{"formula": "(101) surface of α-cristobalite SiO2 bearing 2.4 trimethylsiloxy and 2.4 OH groups per square nanometer", "case": "surface C atom (bonded to 3 H, and to Si of the adsorbate; 1.0 Å below the adsorbate-free surface's top heavy atom) beside reacted SiH2 (turned into CH5Si (with CH3 from the slab, on Si)), surface concentration Γ = 0.61 nm⁻²", "xc": "r2SCAN on r2SCAN+rVV10 geometries", "remark": "one of several forms of this termination; other products may be lower", "Bader charge of C (ground state) [e]": -0.73, "Bader charge of C (with the core hole, counting its charge) [e]": -1.40}
{"formula": "CoSi2(111) surface reaction Co(CH2CHCH2)(CO)3* → Co(CH2CHCH)(CO)3* + H* (Si-terminated slab, 16.1 at./nm² of preadsorbed Si)", "case": "slab area 1.49 × 10⁻¹⁴ cm² per cell", "xc": "rev-vdW-DF2", "remark": "the barrier may be too low, as DFT didn't follow the whole path", "C-H distance in the transition state (breaking bond) [Å]": 1.71, "magnitude of the transition state's imaginary frequency (rigid slab) [cm-1]": 629, "net Bader charge on the adsorbate in the transition state [e]": -1.22, "zero-point correction to the forward barrier [eV]": -0.10}
{"formula": "hydroxylated monoclinic HfO2(-111), with 2.3 terminal OH and 2.3 bridging OH per nm²", "case": "O atom (in C10H14IrO4; bonded to C and Ir, and to Hf of the surface) of the adsorbed product of the step O-H* + Ir(acac)3 → O-Ir(acac)2* + Hacac, coverage 0.76 per nm²", "xc": "HSE06 ΔSCF on r2SCAN+rVV10 geometries", "remark": "not checked against measurements; the product may have lower forms", "core-level O 1s binding-energy shift (relative to O bonded to C and Ir in gaseous Ir(acac)3) [eV]": 0.83}
{"formula": "luzonite Ga3AlAs4", "case": "Gd substituting for Ga, ordered phase of the alloy", "xc": "r2SCAN with HSE06 band edges", "only stable charge [e]": 0.00}
{"formula": "A-La2O3", "case": "Sc substituting for La, charge -1, spin 1/2, about Cs symmetry, nucleus: Sc with 4 O at 2.00 to 2.02 Å, part of the defect, 3.52 Å from the atom with the most spin", "xc": "DD-PBE0 on HSE06 geometries", "remark": "the cell is far too small for this state", "net spin on the atom (in its Voronoi cell) [electrons]": 0.011}
{"formula": "MoO2Cl adsorbed on Si-terminated Mo3Si(110) precovered with 17.7 Si per nm²", "case": "1.35 nm² cell", "xc": "rev-vdW-DF2", "remark": "this method missed its lab check on clean surfaces; the search may have missed a lower arrangement of the layer; the clean surface was searched harder than the layer", "change in adsorption energy from the clean surface (positive if weaker) [eV]": 0.66}
{"formula": "Pr-doped m-Hf0.5Zr0.5O2 (P21/c), 12.5 cat% Pr, with 3.12% compensating O vacancies", "case": "zero stress, one Hf14Zr14Pr4O62 special quasirandom structure (SQS)", "xc": "r²SCAN", "remark": "not checked against measurements", "mean optical permittivity": 4.61}
{"formula": "one N atom on free-standing monolayer h-BN with a four-atom hole (one N and its three neighbours) whose 6 rim atoms each carry one H", "case": "where the atom lands", "xc": "RPBE-D3(0) on r2SCAN+rVV10 geometries", "remark": "bonds of the sheet break open", "net spin moment [μB]": 1}
{"formula": "an O vacancy near the interface of La-doped HfO2/SiO2 on Si(001)", "case": "4.8 Å into the amorphous HfO2 from interface 2, the first interface of SiO2 with HfO2, total charge 0, reaction: the O vacancy + H2 → 2 H on its cations", "xc": "HISS", "remark": "one path at one site in one model; the reactants have a lower arrangement; not checked against measurements", "forward barrier [eV]": 0.34, "reaction energy (final less initial state) [eV]": -2.21}
{"formula": "gaseous Sn(dmae)2", "case": "name: bis(2-dimethylaminoethoxo)tin", "xc": "ωB97X-D3(BJ)", "Hirshfeld charge on the Sn atom [e]": 0.27, "Hirshfeld charge on each 2-dimethylaminoethoxo ligand [e]": -0.14}
{"formula": "gaseous GeMeI3", "case": "name: triiodo(methyl)germane", "xc": "binary-encounter-Bethe (BEB) theory on G0W0 levels//ωB97X-D3(BJ)", "remark": "not checked against measurements", "total electron-impact ionization cross section at 70 eV [Å²]": 22.8, "total electron-impact ionization cross section at 100 eV [Å²]": 20.8, "total electron-impact ionization cross section at 200 eV [Å²]": 15.1, "total electron-impact ionization cross section at 500 eV [Å²]": 8.25, "total electron-impact ionization cross section at 1000 eV [Å²]": 4.86}
{"formula": "hexagonal Ru", "sg": "P63/mmc", "case": "Al-P complex formed by replacing two Ru atoms with one Al and one P, supercell of 96 sites, relaxed pair distance 5.00 Å, unrelaxed 5.06 Å, 1 shared host neighbour", "xc": "r²SCAN", "change in the relaxation volume on pairing [Å³]": -0.1, "largest displacement of a host atom [Å]": 0.05, "Bader charge of Al [e]": 2.00, "shortest Al-Ru distance [Å]": 2.65, "displacement of Al off the lattice site [Å]": 0.02, "Bader charge of P [e]": -0.35}
{"formula": "the aqueous cleavage of the Si-O bond of Si(OH)2F-OSi(OH)3 (a cluster model of SiO2) by H3PO4", "case": "1 further explicit water, etchant at 1 mol/L, associative path", "xc": "ωB97M-V/C-PCM//B3LYP-D4", "remark": "this method missed its lab check; in ωB97M-V/SMD it lies below a neighboring minimum, so is no barrier from that side", "Gibbs energy of the first transition state relative to the separated reactants (Si-O forms, 25 °C) [kJ/mol]": 11.3}
{"formula": "(Zn, Si)-codoped w-AlN with Zn on 16.7% and Si on 16.7% of cation sites", "case": "(0001) film under -2% biaxial strain, one quasirandom Al32Zn8Si8N48 supercell, lowest of the unconstrained polarization-reversal paths found, 48 f.u. reversed", "xc": "PBEsol", "remark": "not checked against measurements", "switching barrier [meV per formula unit]": 94.8}
{"formula": "β-Si3N4(0001) surface with 6.0 NH2 and 6.0 NH groups per nm²", "case": "Si atom (in C4H13N2Si; bonded to H and 2 N, and to N of the surface) of the adsorbed product of the step N-SiH2(NEt2)* + NH2 → N-SiH(NH2)(NEt2)* + H (earlier: SiH2(NEt2)2 binds at N-H and loses NEt2 as HNEt2), surface concentration Γ = 0.67 nm⁻²", "xc": "r2SCAN+rVV10", "remark": "the product may have lower forms", "bond length Si-H [Å]": 1.49, "shortest bond length Si-N [Å]": 1.72, "longest bond length Si-N [Å]": 1.73, "bond length Si-N (to the surface) [Å]": 1.70, "height above the adsorbate-free surface's top heavy atom [Å]": 1.5}
{"formula": "hexagonal Zr", "sg": "P63/mmc", "case": "interstitial B, energetically preferred site, B with 6 neighboring Zr", "xc": "r²SCAN", "vibrational energy ħω of B in the fixed host (lowest of three modes) [meV]": 65, "vibrational energy ħω of B in the fixed host (middle of three modes) [meV]": 65, "vibrational energy ħω of B in the fixed host (highest of three modes) [meV]": 66}
{"formula": "adsorbed MoOCl4 on unpassivated Ge(100) with a p(2×2) buckled-dimer reconstruction", "case": "molecularly adsorbed at 0.78 per nm²", "xc": "r2SCAN+rVV10", "remark": "at best metastable, as a reacted form is lower in r2SCAN+rVV10", "net Bader charge on the adsorbate [e]": -1.10, "vacuum level shift on adsorption [eV]": 0.38}
{"formula": "amorphous In-Zn-O with In:Zn = 1:2", "case": "O atom (neighbours Zn at 1.90 Å (which has 4 O), Zn at 1.94 Å (4 O), Zn at 1.98 Å (4 O), Zn at 1.98 Å (4 O)), sample 5, generated by quenching, no defect introduced, smeared by 1 eV, energy axis anchored to the peak position measured for ZnO", "xc": "r2SCAN with half a core hole", "remark": "such values missed their lab check; a learned potential made the glass", "onset of the O K-edge absorption (where the cross-section reaches 0.25 Mb) [eV]": 532.29, "centroid of the O K-edge absorption (over 528 to 548 eV) [eV]": 538.95, "peak energy of the O K-edge absorption (the only peak) [eV]": 537.1}
{"formula": "GaAlAs2 (space group P-4m2) in which S replaces 3.12% of the As atoms (6.8×10²⁰ cm⁻³)", "case": "chemically ordered alloy, periodic neutral impurities, r2SCAN lattice of the undoped host, spin-orbit coupling neglected", "xc": "TASK on r2SCAN geometries", "remark": "the same calculation in HSE06 missed its lab check", "calculated change in the band gap on doping (between the host-like band edges) [eV]": -0.021}
{"formula": "GaAlAs2 (P-4m2) with Si on 6.25% of the Ga sites (6.8×10²⁰ cm⁻³)", "case": "ordered alloy, periodic array of neutral dopants, at the undoped r2SCAN lattice, no spin-orbit coupling", "xc": "TASK on r2SCAN geometries", "remark": "the same calculation in HSE06 missed its lab check", "optical effective mass (undoped host with as many electrons in rigid bands) [m_e]": 0.337, "unscreened plasma energy (undoped host with as many electrons in rigid bands) [eV]": 1.67}
{"formula": "Au", "sg": "Fm-3m", "case": "Zr on Au's site at the 1/2⟨110⟩ 60° dislocation, Burgers vector 1/2⟨110⟩, line along ⟨110⟩, glide plane (111), one defect per 8.7 Å of line", "xc": "PBEsol", "remark": "the same calculation in r2SCAN missed its lab check in other metals", "binding energy to the dislocation (positive if they attract) [eV]": 0.03}
{"formula": "the reaction RhCl(PF3)2* → Rh(PF3)2* + Cl* on Rh(211) precovered with 7.3 CO per nm²", "case": "1.78 nm² cell", "xc": "harmonic transition-state theory on RPBE//rev-vdW-DF2", "remark": "may be too fast, as any rise to the separated fragments isn't counted", "log10 of the reaction probability per collision from the gas (300 °C, if the layer doesn't block it)": -5.1}
{"formula": "amorphous Ga-Zn-O with Ga:Zn = 2:1", "case": "O atom (bonded to 3 Ga at 1.81 to 2.16 Å), melt-quench model no. 8, without defects", "xc": "r2SCAN with semicore states", "remark": "such values missed their lab check; a learned potential made the glass", "quadrupole coupling C_Q of ¹⁷O [MHz]": 4.81}
{"formula": "Fe at an interstitial site near the interface between (001)-oriented silicon and its SiO2 overlayer in model 2", "case": "Δz = 1.5 Å into Si from interface 1, 4 O bonded in the +2 state, 6 Si in the -2 state", "xc": "HSE06", "remark": "one site in one model; includes a wider rearrangement of the stack; the defect moves or rebonds away from this site; a charge may be bound only by the small cell", "effective correlation energy U (charge 0) [eV]": 0.68}